Computed values

1. ScIn3S6 (space group P21/m), neutral In vacancy (site 2 of 3), 40-atom cell: LDA (remark: doubtful) net spin magnetic moment per cell 0.320 Bohr magnetons, maximum atom-resolved spin moment 0.088 Bohr magnetons
2. BaPtTe (space group P63/mmc), neutral O interstitial, 24-atom supercell: HSE06 (remark: doubtful) net spin magnetic moment per cell 0.247 Bohr magnetons, maximum atom-resolved spin moment 0.020 Bohr magnetons
3. Li5CuO4 (space group C2/m), neutral Li-on-Cu antisite, 40-atom supercell: vdW-DF-cx net spin magnetic moment per cell 2 Bohr magnetons, maximum atom-resolved spin moment 0.363 Bohr magnetons
4. Ti3Cu2O (space group P4132), Mn-for-Cu substitution, on 1 of 8 sublattice sites: r2SCAN (remark: doubtful) net spin magnetic moment per cell 0.117 Bohr magnetons
5. LiCd2AlSe4 (space group I-4), Ni substituting for Al, 1 in 5: sX-LDA net spin magnetic moment per cell 3 Bohr magnetons
6. bixbyite La2O3, Eu-for-La substitution (site 1 of 2), on 1 of 16 sublattice sites: PBEsol net spin magnetic moment per cell 6 Bohr magnetons, maximum atom-resolved spin moment 6.066 Bohr magnetons
7. Rb2Cu2TiS4 (space group P42/mcm), Ga-for-Ti substitution, on 1 of 4 sublattice sites: PBEsol (remark: doubtful: the moment doesn't fit the electron count, so bands are partly filled on this k-mesh) net spin magnetic moment per cell 0.848 Bohr magnetons, maximum atom-resolved spin moment 0.082 Bohr magnetons
8. InRhF6 (space group R-3), Mn-for-Rh substitution, on 1 of 4 sublattice sites: AM05 (remark: doubtful) net spin magnetic moment per cell 4 Bohr magnetons
9. CsRb2IrO4 (space group I-4m2), neutral O self-interstitial, 32-atom supercell: r2SCAN net spin magnetic moment per cell 8 Bohr magnetons, maximum atom-resolved spin moment 0.779 Bohr magnetons
10. Ti2S3 (space group R-3), Co-for-Ti substitution (site 2 of 3), on 1 of 12 sublattice sites: BLYP (remark: doubtful) net spin magnetic moment per cell 1.822 Bohr magnetons
11. Sb4SSeTe4, neutral vacant Sb site (site 2 of 4) in a sheet, 20-atom supercell: PBEsol (remark: doubtful) net spin magnetic moment per cell 0.146 Bohr magnetons, maximum atom-resolved spin moment 0.013 Bohr magnetons
12. Sr2CuO3 (space group Immm), V substituting for Sr, 1 in 10: PBEsol net spin magnetic moment per cell 0.001 Bohr magnetons, maximum atom-resolved spin moment 0.282 Bohr magnetons